Calculations on Bi1 Na1 O7 V2 (C2) with DFT (PBEsol) yield a mean distance from the Na site to its 4 nearest neighbours of 2.411 Å.